Simulation summary

compound; symmetry; system; theory; remark; result
Hf2Si; I4/mcm; Hf-on-Si antisite defect; PBEsol + dilute-defect thermodynamics with r²SCAN vibrations; not checked against measurements; "log10 ceq (per lattice site) at 400 °C, stoichiometric composition -23.3; lg cd at thermal equilibrium, 400 °C, +0.2 at.% Hf off stoichiometry, cd per lattice site -2.7; lg cd at thermal equilibrium, 400 °C, +0.2 at.% Si off stoichiometry, cd per lattice site -39.2"
Al3Hf; I4/mmm; vacancy on the Al sublattice, TiAl3 prototype (D022), site multiplicity 2, site point group 4/mmm; PBEsol + dilute-defect thermodynamics with r²SCAN vibrations; the same calculation in r2SCAN missed its lab check on diffusion in compounds; "log10 ceq (per lattice site) at 400 °C, stoichiometric composition -16.8; lg cd at thermal equilibrium, 400 °C, +0.2 at.% Al off stoichiometry, cd per lattice site -19.3; lg cd at thermal equilibrium, 400 °C, +0.2 at.% Hf off stoichiometry, cd per lattice site -15.2"
Al3Ni5; Cmmm; Al-on-Ni antisite defect, special position of multiplicity 4 and point symmetry ..2/m, b axis longer than a; PBEsol + dilute-defect thermodynamics with r²SCAN vibrations; not checked against measurements; "log10 ceq (per lattice site) at 400 °C, stoichiometric composition -10.2; lg cd at thermal equilibrium, 400 °C, +0.2 at.% Al off stoichiometry, cd per lattice site -8.9; lg cd at thermal equilibrium, 400 °C, +0.2 at.% Ni off stoichiometry, cd per lattice site -11.4"
CaSi; Cmcm; interstitial Si, in an open site, not as a dumbbell, lowest such form found; PBEsol + dilute-defect thermodynamics with r²SCAN vibrations; not checked against measurements; "log10 ceq (per lattice site) at 400 °C, stoichiometric composition -15.8; lg cd at thermal equilibrium, 400 °C, +0.2 at.% Ca off stoichiometry, cd per lattice site -24.7; lg cd at thermal equilibrium, 400 °C, +0.2 at.% Si off stoichiometry, cd per lattice site -10.7"
AlOs; Pm-3m; Al-on-Os antisite defect; PBEsol + dilute-defect thermodynamics with r²SCAN vibrations; "not checked against measurements; uses lower magnetic states in which it wasn't relaxed"; "log10 ceq (per lattice site) at 400 °C, stoichiometric composition -7.2; lg cd at thermal equilibrium, 400 °C, +0.2 at.% Al off stoichiometry, cd per lattice site -2.7; lg cd at thermal equilibrium, 400 °C, +0.2 at.% Os off stoichiometry, cd per lattice site -11.8"
Al3Ni; Pnma; vacancy on the Ni sublattice; PBEsol + dilute-defect thermodynamics with r²SCAN vibrations; the same calculation in r2SCAN missed its lab check on diffusion in compounds; "log10 ceq (per lattice site) at 400 °C, stoichiometric composition -7.2; lg cd at thermal equilibrium, 400 °C, +0.2 at.% Al off stoichiometry, cd per lattice site -2.6; lg cd at thermal equilibrium, 400 °C, +0.2 at.% Ni off stoichiometry, cd per lattice site -10.7"
VSi2; P6222; Si on V's site; PBEsol + dilute-defect thermodynamics with r²SCAN vibrations; not checked against measurements; "log10 ceq (per lattice site) at 400 °C, stoichiometric composition -22.1; lg cd at thermal equilibrium, 400 °C, +0.2 at.% Si off stoichiometry, cd per lattice site -3.9; lg cd at thermal equilibrium, 400 °C, +0.2 at.% V off stoichiometry, cd per lattice site -34.3"
Al2Lu; Fd-3m; Lu_Al antisite paired with an Al interstitial, lowest-energy configuration found; r²SCAN + dilute-defect thermodynamics with r²SCAN vibrations; not checked against measurements; "log10 ceq (per lattice site) at 400 °C, stoichiometric composition -33.5; lg cd at thermal equilibrium, 400 °C, +0.2 at.% Al off stoichiometry, cd per lattice site -39.4; lg cd at thermal equilibrium, 400 °C, +0.2 at.% Lu off stoichiometry, cd per lattice site -27.5"
Pd2Si; P-62m; vacancy on the Pd sublattice, Wyckoff site with 3 equivalent positions per conventional cell, point symmetry m2m, lowest such form identified; RPBE + dilute-defect thermodynamics with r²SCAN vibrations; "the same calculation in r2SCAN missed its lab check on diffusion in compounds; the vibrations may not be converged with the k-points; the crystal distorts easily, so it may depend on the cell; may be far off, as the crystal is nearly unstable"; "log10 ceq (per lattice site) at 400 °C, stoichiometric composition -8.1; lg cd at thermal equilibrium, 400 °C, +0.2 at.% Pd off stoichiometry, cd per lattice site -10.7; lg cd at thermal equilibrium, 400 °C, +0.2 at.% Si off stoichiometry, cd per lattice site -5.1"
AlAu; P21/m; vacancy on the Al sublattice, mult. 2, site sym. m, lowest such form obtained, beta = 92°; PBEsol + dilute-defect thermodynamics with r²SCAN vibrations; the same calculation in r2SCAN missed its lab check on diffusion in compounds; "log10 ceq (per lattice site) at 400 °C, stoichiometric composition -6.8; lg cd at thermal equilibrium, 400 °C, +0.2 at.% Al off stoichiometry, cd per lattice site -8.9; lg cd at thermal equilibrium, 400 °C, +0.2 at.% Au off stoichiometry, cd per lattice site -4.7"
Al5Mo; R-3c; vacancy on the Al sublattice, multiplicity-12 lattice site with local symmetry 3.; RPBE + dilute-defect thermodynamics with r²SCAN vibrations; the same calculation in r2SCAN missed its lab check on diffusion in compounds; "log10 ceq (per lattice site) at 400 °C, stoichiometric composition -6.9; lg cd at thermal equilibrium, 400 °C, +0.2 at.% Al off stoichiometry, cd per lattice site -7.5; lg cd at thermal equilibrium, 400 °C, +0.2 at.% Mo off stoichiometry, cd per lattice site -4.9"
Rh; Fm-3m; Rh self-interstitial, most stable open-site configuration found, dumbbells excluded; PBEsol + dilute-defect thermodynamics with r²SCAN vibrations; not checked against measurements; log10 of the equilibrium defect concentration per lattice site at 400 °C -43.6